DFT results

compound	space group	method	remark	energy of mixing from In4BP5 and Al4BP5 in the Cm structure [meV/atom]
AlIn3BP5	Cm	rSCAN	doubtful: it includes the strain energy of another functional's geometry	5.561